Computed values

Calculations on a Ga atom (in C4H10Ga; bonded to 2 C, and to Ge of the surface) of reacted GaEt3 (split into C4H10Ga (on Ge) and C2H5 (on Si)) on uncovered (100) face of Si0.5Ge0.5, reconstructed into asymmetric dimers with primitive (2×2) periodicity (coverage 0.82 × 10¹⁴ cm⁻²) with r²SCAN ΔSCF on r²SCAN+rVV10 geometries (remark: its lab check passed, but had no case like this; one random arrangement of the alloy; its calibration, in a metal, may not carry over; other products may be lower) yield a Ga 2p3/2 binding energy (referenced to the vacuum level of the adsorbate-free surface, calibrated to one measured line) of 1121.92 eV.

With r2SCAN, we obtain for a pair made of Al on the La site and Ge on the La site in hexagonal La2O3 in P-3m1 (charge -3, atom: O with 1 Al at 1.80 Å and 3 La at 2.51 to 2.62 Å, 1.8 Å from the defect) a net Bader charge on O in the ground state of -1.54 e and a change in O Bader charge relative to the perfect crystal of -0.17 e.

With HSE06-D3(BJ)//r²SCAN+rVV10 with a ωB97M-V cluster correction, we obtain for the etch step (*NH)SiF2(CH3) + HCl(g) → *NH2 + SiClF2(CH3)(g) (HCl breaking the last Si-N back bond) on hydroxylated α-cristobalite SiO2(101) (4.9 OH/nm², single silanols) (1.63 nm² supercell) (remark: not checked against measurements) a binding energy of the reactant to the surface (negative if bound) of -0.29 eV, a ΔE (separated reactants → separated products) of 0.08 eV, an adsorbed product complex energy with respect to the isolated reactants of -0.43 eV and an E_des of the gaseous product of 0.51 eV.

With LAK on r²SCAN geometries, we obtain for a Zn atom (bonded to 4 O; 2.39 Å from the defect) at interstitial H (charge -1; as a hydroxyl; nearest metals Zn at 2.4 Å, In at 2.8 Å, In at 2.9 Å, In at 3.0 Å and In at 3.1 Å) in amorphous In-Zn oxide (In:Zn = 2:1) (remark: such values missed their lab check; a learned potential made the glass; metals trap two of the electrons, and in HSE06 such forms are almost never as stable as charge +1) a QCC C_Q for Zn-67 of -26.7 MHz.